First-principles data

Formula, Symmetry, System, Method, Remark, Result, experimental value
WAlN2, P3m1, -, HSE06, -, atomic volume 11.0 Å³ per atom, -
Sr₄As₂ClBr, No. 10, -, vdW-DF3-opt1, -, atomic volume 30.9 Å³ per atom, -
CaMgAsBr, No. 129, -, PBE0-1/3, -, calculated band-gap energy 3.06 eV, -
TlAl₃P₄, No. 156, -, HSE06, -, Debye temperature (elastic) 397.5 K, -
Cs₂SeI₄, No. 139, at the lattice parameters of Cs₂TeI₄, HSE06, -, lowest Γ-point phonon frequency excluding acoustic modes (imaginary reported as negative) 19.04 cm-1, -
YVO₄, No. 141, -, evGW@r2SCAN, -, calculated band-gap energy 6.18 eV, optical gap = 4.0 eV (approximate absorption edge)
Hf₃ScTi₄As₄, No. 107, -, PBEsol, -, lowest Γ-point phonon frequency excluding acoustic modes (imaginary reported as negative) 99.20 cm-1, -
PbB₂GeO₆, No. 148, -, PBEsol, -, incompressibility 131 GPa, -
Rb4H3I, Pm-3m, -, LDA, doubtful: the cell and its end members may not have kept one structure, mixing enthalpy with respect to Fm3̄m RbI and Fm3̄m RbH 135.6 meV per atom, -
Al₄P₂AsSb, No. 160, +1.5% (0001) biaxial strain, r2SCAN+D3(BJ), -, strain-induced change in total energy 5.338 meV per atom; direction-averaged in-plane stress σip (positive for tension) 2.454 GPa, -
Y₃CuZn₃Si₂, No. 189, -, PBEsol, -, E_f -0.62 eV per atom, -
VMo₂, No. 12, -, PBEsol, -, incompressibility 255 GPa, -